SrAu7In2Si2 in C2/m / r²SCAN / unscreened plasma energy of the conduction electrons 4.42 eV / minimum unscreened ħω_p over polarizations 3.50 eV / lowest volume plasmon energy Ep 11.35 eV / −ε′/ε″ (633 nm) 0.49 / solar absorptance of an opaque sample 35 % / visible light transmission (VLT) through a 10 nm film 24 %
Ta2PtSe2S4 in C2/m / r2SCAN+rVV10 / unscreened plasma energy of the conduction electrons 2.30 eV / minimum unscreened ħω_p over polarizations 0.24 eV / lowest volume plasmon energy Ep 21.58 eV / solar absorptance of an opaque sample 66 % / visible light transmission (VLT) through a 10 nm film 50 % / spectral width of the indefinite-permittivity range 0.46 eV
Y6Mg23As in Fm-3m / r²SCAN / unscreened plasma energy of the conduction electrons 2.57 eV / lowest volume plasmon energy Ep 11.44 eV / −ε′/ε″ (633 nm) 0.47 / solar absorptance of an opaque sample 31 % / visible light transmission (VLT) through a 10 nm film 21 % / avg. Im ε_inter for λ from 800 to 2500 nm 57
HfCu2Ga2 in P4/nmm / r²SCAN / unscreened plasma energy of the conduction electrons 5.09 eV / minimum unscreened ħω_p over polarizations 4.82 eV / lowest volume plasmon energy Ep 14.55 eV / solar absorptance of an opaque sample 42 % / visible light transmission (VLT) through a 10 nm film 29 % / spectral width of the indefinite-permittivity range 0.00 eV
TaMoRh6 in P4/mmm / r²SCAN / unscreened plasma energy of the conduction electrons 5.35 eV / lowest volume plasmon energy Ep 9.81 eV / solar absorptance of an opaque sample 32 % / visible light transmission (VLT) through a 10 nm film 7 % / spectral width of the indefinite-permittivity range 0.00 eV / avg. Im ε_inter for λ from 800 to 2500 nm 53
MgPtAuIn in P4mm / r²SCAN / unscreened plasma energy of the conduction electrons 7.51 eV / minimum unscreened ħω_p over polarizations 7.37 eV / −ε′/ε″ (633 nm) 0.75 / solar absorptance of an opaque sample 24 % / visible light transmission (VLT) through a 10 nm film 27 % / spectral width of the indefinite-permittivity range 0.00 eV
Y2Pt4Zn3Ga in P-4m2 / r²SCAN / unscreened plasma energy of the conduction electrons 4.96 eV / minimum unscreened ħω_p over polarizations 4.51 eV / lowest volume plasmon energy Ep 13.34 eV / −ε′/ε″ (633 nm) 0.65 / solar absorptance of an opaque sample 35 % / visible light transmission (VLT) through a 10 nm film 34 %
MgAgCd2 in Pmmn / r²SCAN / unscreened plasma energy of the conduction electrons 7.52 eV / minimum unscreened ħω_p over polarizations 7.02 eV / lowest volume plasmon energy Ep 8.50 eV / −ε′/ε″ (633 nm) 0.65 / solar absorptance of an opaque sample 23 % / visible light transmission (VLT) through a 10 nm film 13 %
PdSn in Pnma / r²SCAN / unscreened plasma energy of the conduction electrons 5.25 eV / minimum unscreened ħω_p over polarizations 4.76 eV / lowest volume plasmon energy Ep 15.07 eV / −ε′/ε″ (633 nm) 0.21 / solar absorptance of an opaque sample 38 % / visible light transmission (VLT) through a 10 nm film 20 %
Au8In2Sn in Immm / r²SCAN / unscreened plasma energy of the conduction electrons 5.65 eV / minimum unscreened ħω_p over polarizations 5.11 eV / −ε′/ε″ (633 nm) 1.0 / solar absorptance of an opaque sample 24 % / visible light transmission (VLT) through a 10 nm film 25 % / spectral width of the indefinite-permittivity range 0.00 eV
La2Rh4Sn3As in P-4m2 / r²SCAN / unscreened plasma energy of the conduction electrons 3.54 eV / minimum unscreened ħω_p over polarizations 2.44 eV / lowest volume plasmon energy Ep 12.12 eV / solar absorptance of an opaque sample 45 % / visible light transmission (VLT) through a 10 nm film 32 % / spectral width of the indefinite-permittivity range 0.00 eV
BaPtSi4 in C2/m / r²SCAN / unscreened plasma energy of the conduction electrons 2.59 eV / minimum unscreened ħω_p over polarizations 1.88 eV / lowest volume plasmon energy Ep 13.57 eV / solar absorptance of an opaque sample 47 % / visible light transmission (VLT) through a 10 nm film 21 % / spectral width of the indefinite-permittivity range 0.00 eV
Ba3In2SnBi6 in P-3m1 / r2SCAN+rVV10 / unscreened plasma energy of the conduction electrons 4.08 eV / minimum unscreened ħω_p over polarizations 2.24 eV / lowest volume plasmon energy Ep 10.55 eV / −ε′/ε″ (633 nm) 0.31 / solar absorptance of an opaque sample 38 % / visible light transmission (VLT) through a 10 nm film 25 %
Ca4Mg3Ga in P4/mmm / r²SCAN / unscreened plasma energy of the conduction electrons 4.84 eV / minimum unscreened ħω_p over polarizations 4.47 eV / lowest volume plasmon energy Ep 10.21 eV / −ε′/ε″ (633 nm) 0.80 / solar absorptance of an opaque sample 30 % / visible light transmission (VLT) through a 10 nm film 41 %
ScIrSb in F-43m / r²SCAN / unscreened plasma energy of the conduction electrons 4.44 eV / lowest volume plasmon energy Ep 1.42 eV / extent of the optically clear region above the plasmon energy 0.00 eV / solar absorptance of an opaque sample 56 % / visible light transmission (VLT) through a 10 nm film 48 % / avg. Im ε_inter for λ from 800 to 2500 nm 8.2
LiHfAl6 in P4/mmm / r²SCAN / unscreened plasma energy of the conduction electrons 5.98 eV / minimum unscreened ħω_p over polarizations 5.79 eV / lowest volume plasmon energy Ep 15.94 eV / solar absorptance of an opaque sample 35 % / visible light transmission (VLT) through a 10 nm film 11 % / spectral width of the indefinite-permittivity range 0.00 eV
Cu4Au5Zn in P4/mmm / r²SCAN / unscreened plasma energy of the conduction electrons 8.33 eV / minimum unscreened ħω_p over polarizations 7.94 eV / −ε′/ε″ (633 nm) 2.4 / solar absorptance of an opaque sample 18 % / visible light transmission (VLT) through a 10 nm film 47 % / spectral width of the indefinite-permittivity range 0.00 eV
La2TiPt3Ga4 in P-4m2 / r²SCAN / unscreened plasma energy of the conduction electrons 3.90 eV / minimum unscreened ħω_p over polarizations 2.94 eV / lowest volume plasmon energy Ep 13.82 eV / −ε′/ε″ (633 nm) 0.45 / solar absorptance of an opaque sample 40 % / visible light transmission (VLT) through a 10 nm film 31 %
LaPd4Bi in F-43m / r²SCAN / unscreened plasma energy of the conduction electrons 3.07 eV / lowest volume plasmon energy Ep 9.42 eV / solar absorptance of an opaque sample 44 % / visible light transmission (VLT) through a 10 nm film 23 % / avg. Im ε_inter for λ from 800 to 2500 nm 34
La5RhZn4 in P4/mmm / r²SCAN / unscreened plasma energy of the conduction electrons 3.53 eV / minimum unscreened ħω_p over polarizations 2.64 eV / lowest volume plasmon energy Ep 11.63 eV / −ε′/ε″ (633 nm) 0.05 / solar absorptance of an opaque sample 38 % / visible light transmission (VLT) through a 10 nm film 21 %
Sc3P in Pnma / r²SCAN / unscreened plasma energy of the conduction electrons 1.19 eV / minimum unscreened ħω_p over polarizations 1.03 eV / lowest volume plasmon energy Ep 15.88 eV / −ε′/ε″ (633 nm) 0.08 / solar absorptance of an opaque sample 50 % / visible light transmission (VLT) through a 10 nm film 38 %
BaCa3Mg4 in P4/mmm / r²SCAN / unscreened plasma energy of the conduction electrons 3.79 eV / lowest volume plasmon energy Ep 9.33 eV / −ε′/ε″ (633 nm) 0.52 / solar absorptance of an opaque sample 34 % / visible light transmission (VLT) through a 10 nm film 38 % / spectral width of the indefinite-permittivity range 0.00 eV
Ag3Te2 in P-421m / r2SCAN+rVV10 / unscreened plasma energy of the conduction electrons 2.70 eV / lowest volume plasmon energy Ep 11.26 eV / solar absorptance of an opaque sample 65 % / visible light transmission (VLT) through a 10 nm film 68 % / spectral width of the indefinite-permittivity range 0.00 eV / avg. Im ε_inter for λ from 800 to 2500 nm 13
Ba3Au3In8 in Immm / r²SCAN / unscreened plasma energy of the conduction electrons 3.16 eV / minimum unscreened ħω_p over polarizations 3.07 eV / lowest volume plasmon energy Ep 10.41 eV / −ε′/ε″ (633 nm) 0.12 / solar absorptance of an opaque sample 38 % / visible light transmission (VLT) through a 10 nm film 18 %